Computed values

Ge:Hf0.5Zr0.5O2 in the antipolar Pbca phase, 6.25 cation% Ge, clamped to the polar phase's (001) plane at -2% biaxial strain, in its own lowest orientation, one quasi-random Hf15Zr15Ge2O64 cell / r²SCAN+rVV10 (remark: not checked against measurements) / shortest lattice parameter of the pseudocubic cell 4.917 Å / intermediate edge length of the pseudocubic cell 5.097 Å / long-axis lattice parameter of the pseudocubic cell 5.172 Å
aqueous cleavage of the Si-O bond of Si(OSiH3)2(OH)-OSiH3 (a cluster model of SiO2) by water (helped by NH4⁺), 3 further explicit waters, etchant at 1 mol/L, an alternative to the lowest path found, associative path / LC-ωPBE-D3(BJ)/SMD//B3LYP-D4 (remark: this method missed its lab check) / Gibbs free energy of activation ΔG‡ at 25 °C for the greatest climb from the reactants or any previously reached minimum 93.9 kJ mol⁻¹
wurtzite GaN with 25% Sc on the cation sublattice, (0001) film at +2% biaxial strain, one quasi-random Ga36Sc12N48 cell / r2SCAN (remark: not checked against measurements) / κ_⊥ (static, perpendicular to c, fixed strain) 11.01 / static k value along c at fixed strain 13.71
P occupying Al sites at the coincidence-lattice interface of NiAl(110) against Ta-terminated TaN(0001) (WC structure), one solute atom per 1.51 nm², matched at 13:20 surface cells, rotated by 16.1°, TaN strained by 1.5% and -0.6% / r2SCAN (remark: this method missed its lab check; an idealized interface, with no sites tried inside the TaN; the host has moments that may be an artifact; the conductor would break within itself first) / Δ(2γ_int) per solute atom in the Rice-Wang model, solute on the NiAl fracture surface (negative = embrittling) 0.56 eV / shift in the work of separation per unit interface area due to segregation, for cleavage leaving the solute on NiAl 0.06 J/m^2
gas-phase dissociative ionization e⁻ + n-C5H12 → CH3CHCH2CH2CH3 + H⁺ + 2 e⁻, parent molecule: pentane / B2GP-PLYP-D3(BJ)//ωB97X-D3(BJ) (remark: this method's mean absolute error is over its lab check's limit) / reaction threshold energy from thermochemistry at 0 K 17.66 eV
polar o-phase (Pca21) HfO2 containing uncompensated O vacancies at a site concentration of 3.12%, (111) film at -2% biaxial strain, Hf32O62 cell, single domain, axis 1 the long one and 3 along the polarization as counted from fluorite / LDA (remark: not checked against measurements) / elastic constant C44 99 GPa / elastic constant C55 111 GPa / elastic constant C66 154 GPa
gaseous GaH3(NHMe2)⁺, doublet, in loosely held pieces, cation of: (dimethylamine)trihydridogallium / ωB97X-D3(BJ) / minimum interatomic separation between Ga and H 1.593 Å / Ga-N internuclear distance 3.814 Å
borosilicate glass (BSG) with 4 B atoms per 15 Si atoms (Si30B8O72 cell), reaction B-O + H2O → B-OH + H-O of one molecule with one B-O bond, at one 1.37 Å bond picked for a low product, with the attacked B bonded to 3 O, and the leaving O to 2 B at an angle of 130° to the bond / r²SCAN+rVV10 (remark: this method missed its lab check on reaction energies; the glass is a bond-switching model) / Gibbs free energy of reaction at 25 °C with each gas at 1 bar -0.32 eV / Gibbs free energy of reaction at 400 °C with each gas at 1 bar 0.26 eV / Gibbs free energy of reaction at 900 °C with each gas at 1 bar 0.98 eV